First-principles data

Formula & Symmetry & Method & Result \\
\hline
thallium cerium selenide Tl4CeSe4 & C2/m, #12 & r2SCAN+rVV10 & occupation n_6s per Tl atom 1.8; occupied Tl 6s band centre relative to the VBM -4.49 eV; occupation n_6p per Tl atom 1.1; occupation n_5d per Ce atom 2.1; occupation n_4f per Ce atom 1.0; occupied Ce 4f band centre relative to the VBM -0.96 eV \\
CuZnAs2O7 & P21/c & r2SCAN meta-GGA & log-log slope of magnetic moment versus volume 0.09; modulus of hydrostatic compression 95.1 GPa \\
SrCa$_2$LaIn$_4$ & R$\bar{3}$m & r2SCAN meta-GGA & real part of the dielectric function at 633 nm -5.6; imaginary relative permittivity (2nk) at 633 nm 19 \\
VWIr$_6$ & P4/mmm & r2SCAN meta-GGA & theoretical E$_{gap}$ with SO coupling 0.00 eV \\
BaCaZnP2 & Cmc21 & r2SCAN+rVV10 shifted to the HSE06 gap & theoretical absorption onset energy minus bandgap 0.76 eV; direct-transition absorption onset at α = 10 × 10⁴ cm⁻¹ 2.07 eV; α$_{direct}$ at λ = 589 nm 10 per μm; theoretical maximum power conversion efficiency of a 0.5 μm thick solar cell from direct absorption 10.4 % \\
GaV2S4 & Imm2 & r2SCAN meta-GGA & occupation n_4s per Ga atom 1.7; occupied Ga 4s band center relative to the Fermi level -4.29 eV; occupation n_4p per Ga atom 1.1; occupation n_3d per V atom 3.9; occupied V 3d band center relative to the Fermi level -2.58 eV; occupation n_3p per S atom 4.5 \\
K$_3$CeU$_3$Te$_8$ & R$\bar{3}$m & r2SCAN+rVV10 & theoretical energy gap for the semiconducting spin direction 2.06 eV \\
AgMgCr$_2$O$_8$ & C2/m & HSE06 hybrid DFT & theoretical energy gap 1.91 eV \\
Tl3Cr2HfSe6 & C2/m & r2SCAN meta-GGA & magnitude of the Hf quadrupole coupling constant 206 MHz; Hf NQR frequency ν$_{NQR}$ (highest line) 44.0 MHz \\
La$_5$InTe$_8$ & I$\bar{4}$ & r2SCAN+rVV10 & shear modulus of elasticity 26.0 GPa; Young modulus 66.6 GPa; Poisson's ratio ν 0.28; mass per unit volume 6.65 g cm⁻³; modulus of hydrostatic compression 50.1 GPa; universal anisotropy factor A$_U$ 0.45 \\
Bi2Te3-type In$_2$Te$_3$ & - & r2SCAN+rVV10 & ρλ figure of merit along the worst transport axis 74.3 ×10⁻¹⁶ Ω m² \\
NaBiMn$_2$Cl$_8$ & P2/m & r2SCAN+U+rVV10 shifted to the HSE06 gap & n (λ = 589 nm, E at 43° to a) 1.99; refractive index for 589 nm light polarised parallel to the b-axis 2.01; principal index of refraction at λ = 589 nm with vibration direction 44° from c 2.02 \\
Ba2ThIrO6 & Fm-3m & r2SCAN meta-GGA & EFG tensor eigenvalue V$_{zz}$ for Ba 0.00 ×10²¹ V/m²; EFG tensor eigenvalue V$_{zz}$ for Th 0.00 ×10²¹ V/m²; EFG tensor eigenvalue V$_{zz}$ for Ir 0.00 ×10²¹ V/m²; EFG tensor eigenvalue V$_{zz}$ for O 5.53 ×10²¹ V/m²; O quadrupolar asymmetry parameter η$_Q$ 0.00; magnitude of the O quadrupole coupling constant 3.43 MHz \\
Li$_4$RhIn & P2$_1$/m & r2SCAN meta-GGA & Im ε$_{inter}$ at ħω = 3 eV 7.6; Im ε$_{inter}$ at ħω = 5 eV 2.4 \\
Hf$_4$RhAg & P4/mmm & r2SCAN meta-GGA & average interband contribution to Im(ε) in the 800–2500 nm range 36 \\
SrCoRhO$_6$ & P1 & r2SCAN+SOC & orbital moment per Co atom for M ∥ [0.91 −0.93 1] 0.028 μB; orbital moment per Rh atom for M ∥ [0.91 −0.93 1] 0.015 μB; orbital moment per Co atom for M ∥ [−0.96 1 0.78] 0.032 μB; orbital moment per Rh atom for M ∥ [−0.96 1 0.78] 0.017 μB \\
ZrFe$_4$Rh & F$\bar{4}$3m & r2SCAN meta-GGA & C11 264 GPa; C12 128 GPa; C44 89.2 GPa \\
C$_{16}$H$_{12}$N$_2$S$_3$ & P$\bar{1}$ & r2SCAN+rVV10 shifted to the HSE06 gap & long-wavelength limit of the optical refractive index n$_∞$ 1.91; high-frequency relative permittivity 3.63; refractive index at 589 nm 1.97; Δn(λ → ∞) 0.379; Δn at 589 nm 0.435; Abbe number V$_d$ 19 \\
SrGa & P$\bar{1}$ & r2SCAN meta-GGA & L* 78; a* -2; CIE b* 3; CIE 1976 a,b chroma 4 \\
Rb$_3$Hg$_2$MnCl$_9$ & P$\bar{3}$m1 & r2SCAN+U+rVV10 & electron band mass 0.24 m_e \\
TaMoN & P4/nmm & r2SCAN meta-GGA & D(E$_F$) 0.23 per eV per atom \\
YMgTe$_2$ & Amm2 & r2SCAN+rVV10 & magnitude of the Y spin magnetic moment with spin-orbit coupling 0.17 μB \\
Sr3Al2O6 & I4/mmm & r2SCAN+SOC & spin splitting of the valence band 0.00 meV; coefficient α of the SOC-induced valence-band spin splitting 0.00 eV Å; magnitude of the conduction-band spin splitting 0.00 meV; CB spin-splitting coefficient α 0.00 eV Å \\
CaMgIn$_4$S$_8$ & R3m & r2SCAN meta-GGA & occupation n_5s per In atom 0.9; occupied In 5s band centre relative to the VBM -5.63 eV; occupation n_5p per In atom 1.5; occupation n_3p per S atom 4.9; occupied S 3p band centre relative to the VBM -1.69 eV \\
Yb$_2$Te$_4$SO$_{14}$ & P$\bar{1}$ & r2SCAN meta-GGA & magnitude of the Yb spin magnetic moment with spin-orbit coupling 0.86 μB \\
CaMgAuAl & Amm2 & r2SCAN meta-GGA & D(E$_F$) 0.35 per eV per atom \\
CaRh$_2$GaSi & I4mm & r2SCAN meta-GGA & ΔE$_f$ -0.93 eV/atom \\
cementite (Fe$_3$C) & Pnma & r2SCAN meta-GGA & 3d-projected local density of states at the Fermi level per eV per iron atom 0.65; 2p-projected local density of states at the Fermi level per eV per carbon atom 0.20 \\
Ba$_2$YS$_3$ & C2/m & r2SCAN+rVV10 & σ$_{abs}$/V for a small spherical nanoparticle in water at λ = 400–700 nm 2.2 μm²/μm³; σ$_{abs}$/V for a small spherical nanoparticle in water at λ = 700–1350 nm 34 μm²/μm³ \\
K2CeAcSe4 & P2/m & r2SCAN+rVV10 shifted to the HSE06 gap & direct-transition absorption onset at α = 1 × 10⁴ cm⁻¹ 3.80 eV; theoretical absorption onset energy minus bandgap 0.69 eV; direct-transition absorption onset at α = 10 × 10⁴ cm⁻¹ 4.95 eV; α$_{direct}$ at λ = 589 nm 0.00 per μm; theoretical maximum power conversion efficiency of a 0.5 μm thick solar cell from direct absorption 1.0 % \\
LiBa2PaS5 & Cmc21 & r2SCAN+rVV10 & ΔE$_f$ -2.08 eV/atom \\
CaH$_4$P$_2$O$_8$ & P$\bar{1}$ & r2SCAN meta-GGA & EFG tensor eigenvalue V$_{zz}$ for Ca -3.33 ×10²¹ V/m²; Ca quadrupolar asymmetry parameter η$_Q$ 0.96; magnitude of the Ca quadrupole coupling constant 3.29 MHz; Ca NQR frequency ν$_{NQR}$ (highest line) 0.635 MHz \\